B3-type ZnO:Ti with cation-site occupancies of 4.17% Ti and 4.17% compensating vacancies, stress-free, one quasi-random Zn44Ti2O48 cell / r2SCAN+rVV10 / mean Bader charge of Ti 2.20 e / mean Bader charge of Zn 1.28 e / mean Bader charge of O -1.27 e